1. MgB9N (R-3m), electrons: r2SCAN + SOC maximum PF/τ at room temperature 8.7 ×10¹⁰ W/(m K² s), maximum PF/τ at 600 K 30 ×10¹⁰ W/(m K² s), maximum PF/τ at 900 K 58 ×10¹⁰ W/(m K² s)
2. CdAlAsSe (R3m), at 600 K: r2SCAN+rVV10 frequency at 50% cumulative lattice thermal conductivity 55 cm⁻¹, frequency at 90% cumulative lattice thermal conductivity 118 cm⁻¹